Simulation summary

Calculations on amorphous Te$_{0.65}$In$_{0.19}$Ge$_{0.1}$S$_{0.06}$ with DFT-r2SCAN (remark: a learned potential made the glass) yield a static dielectric constant of 26.7.